Simulation summary

Within DFT-r2SCAN, Al<sub>2</sub>S<sub>2</sub>Se in #109 is found to have an average volume per atom of 24 Å3/atom.

The neutral In self-interstitial (In<sub>i</sub>) in yttrium indium tin carbide Y<sub>4</sub>InSnC<sub>2</sub> in #187 (supercell size: 32 atoms) was studied in DFT-r2SCAN, where its DOS near E<sub>F</sub> (about ±0.4 eV) equals 0.371 states/eV per atom.

Within rVV10, MoSeTe<sub>5</sub>Ti<sub>2</sub> in #8 is found to have a DOS near E<sub>F</sub> (about ±0.4 eV) of 0.825 states/eV per atom.

Within DFT-r2SCAN, a neutral Rh monovacancy (V<sub>Rh</sub>) (next to 1 Au and 6 La) in La-Rh-Co-Au compound La<sub>6</sub>Rh<sub>2</sub>CoAu in #146 (supercell size: 30 atoms) is found to have a DOS near E<sub>F</sub> (about ±0.4 eV) of 0.900 states/eV per atom.

Within DFT-PBEsol, the (110) surface of Fe4NiAl5 in P4/mmm (8.1 Å film) is found to have a net magnetization of 0.5 Bohr magnetons per atom.

The (100) surface of Pd7AlGe2 in I4/mmm (4.0 Å film) was studied in DFT-HSE06, where its DOS near E<sub>F</sub> (about ±0.2 eV) equals 0.323 states/eV per atom.

Within r2SCAN+SOC, the (100) facet of barium bismuth sulfide Ba<sub>2</sub>Bi<sub>2</sub>S<sub>5</sub> in #12 (film thickness 11.8 Å) is found to have an E<sub>vac</sub> − E<sub>VBM</sub> of 3.8 eV.

A P substitutional on N (P<sub>N</sub>) (next to 3 Mo and 2 Zr) in zirconium molybdenum nitride ZrMoN<sub>2</sub> in #187 (1-in-16 replacement) was studied in DFT (LDA) (remark: doubtful: it includes the strain energy of another functional's geometry), where its substitutional energy equals 2.3 eV.

A Mn substitutional on Sn (Mn<sub>Sn</sub>) in 2H-S<sub>2</sub>Sn (1-in-9 replacement) was studied in rVV10, where its substitutional energy equals -0.2 eV.

Within PBE0, Mo substituting for In (site 1 of 3) in In7Te10 in R32 (1 in 14) (remark: doubtful: a missing or small moment may come from starting with too little spin, or none) is found to have a calculated maximum gap around the Fermi energy of 1.789 eV, a calculated highest occupied to lowest unoccupied eigenvalue gap of 1.789 eV, a total magnetic moment per cell of 1 μ_B and a maximum atom-resolved spin moment of 0.927 μ_B.

Pb substituting for Mg (site 5 of 7) in Mg14ZrAl in Amm2 (1 in 28) was studied in DFT (LDA) (remark: doubtful: it includes the strain energy of another functional's geometry), where its substitutional energy equals -0.2 eV.

Cl substituting for F (site 4 of 6) in MgBi2F12 in P-1 (1 in 24) was studied in SevenNet-0+D3(BJ) (machine-learned potential), where its substitutional energy equals 1.8 eV.